DFT results

## Zr₆InSb (221) surface (Pm3̄, No. 200)
r2SCAN meta-GGA results
work function φ: 3.62 eV

## Hf₂ZnGe₂As₂ (112) surface (P4̄m2, No. 115)
r2SCAN meta-GGA results
work function φ: 4.31 eV